First-principles data

formula, symmetry, method, result
Al(OH)2Br·2H2O, C2/c, hybrid DFT (HSE06), calculated band gap E_g 6.30 eV
V5Cr4Fe, P4/mmm, DFT (r2SCAN), average interband dielectric loss factor ε″ over the 800–2500 nm band 27
Cu2NiY2, C2/m, DFT (r2SCAN), per-atom electron population of the occupied Y(4d) states 2.2; E_F-referenced center of mass of the occupied Y 4d partial DOS -2.16 eV; per-atom electron population of the occupied Ni(3d) states 8.9; E_F-referenced center of mass of the occupied Ni 3d partial DOS -1.75 eV; per-atom electron population of the occupied Cu(3d) states 9.7; E_F-referenced center of mass of the occupied Cu 3d partial DOS -3.34 eV
GaPdBa2, R3m, r²SCAN+rVV10, "volume dependence of the magnetic moment, ∂ln m/∂ln V -1.69; modulus of hydrostatic compression 15.3 GPa"